Calculated properties

In₇Te₁₀ (R32), substitutional Bi on the In site (site 3 of 3), 1 out of 14 by DD-r2SCANH => calculated widest gap near the Fermi level 1.928 eV, calculated gap between filled and empty levels 1.928 eV